DFT results

[r2SCAN] yttrium iridium boride YIr4B4 (P42/n): formation energy per atom = -0.6 eV atom⁻¹
[r²SCAN+rVV10] K2Na(CO3)(HCO3)·2H2O (Pnma): formation energy per atom = -1.6 eV atom⁻¹
[r2SCAN] Sc2Mg3Ag4 intermetallic (P-3m1): formation energy per atom = -0.2 eV atom⁻¹
[r²SCAN+U] thallium uranium vanadium oxide TlUV2O8 (P-3m1): formation energy per atom = -2.5 eV atom⁻¹
[r²SCAN+rVV10] Ac3NCl6 (P-1): formation energy per atom = -2.7 eV atom⁻¹
[r2SCAN] Rb2BO2(OH) (Pnma): formation energy per atom = -2.0 eV atom⁻¹
[r2SCAN] lanthanum copper indium selenide La2CuInSe5 (Pnma): formation energy per atom = -1.6 eV atom⁻¹
[r2SCAN] GdYCu2O2Te2 (P4mm): formation energy per atom = -2.0 eV atom⁻¹
[r2SCAN] palladium gold arsenide Pd4AuAs (C2/m): formation energy per atom = -0.2 eV atom⁻¹
[r²SCAN+rVV10] C11H17N5S2 (P-1): formation energy per atom = 0.0 eV atom⁻¹
[r²SCAN+rVV10] LiPb2SbTe4 (P2/m): formation energy per atom = -0.5 eV atom⁻¹
[r2SCAN] Zr3Te (P42/n): formation energy per atom = -0.6 eV atom⁻¹
[r²SCAN+rVV10] K3NbTe2S2 (Fmm2): formation energy per atom = -1.2 eV atom⁻¹
[r2SCAN] Ca2CuAg intermetallic (Amm2): formation energy per atom = -0.2 eV atom⁻¹
[r²SCAN+rVV10] cobalt gold antimonide Co3AuSb12 (R-3): formation energy per atom = -0.1 eV atom⁻¹
[r2SCAN] europium rhenium hydride EuReH9 (Cmcm): formation energy per atom = -0.3 eV atom⁻¹